PBE gives La5Fe3O12 (space group P1) a largest local moment of 3.65 Bohr magnetons, a spontaneous magnetization of 0.21 T and an energetic preference for ferromagnetism over the lowest-lying alternative ordering of -157 meV per magnetic atom.
r²SCAN+rVV10 predicts that CaMg2Mn6P6 (space group R-3) has a largest local moment of 3.78 Bohr magnetons, a spontaneous magnetization of 0.00 T and an energetic preference for ferromagnetism over the lowest-lying alternative ordering of -433 meV per magnetic atom.
r²SCAN+U predicts that LiBeVO4 (space group I212121) has a V/N of 9.8 Å³/atom.
r2SCAN predicts that Ti3Bi (space group Cmcm) has a largest local moment of 0.72 Bohr magnetons, a spontaneous magnetization of 0.00 T, a magnitude of the spin polarization at the Fermi level of 0.0 % and an energetic preference for ferromagnetism over the lowest-lying alternative ordering of -103 meV per magnetic atom.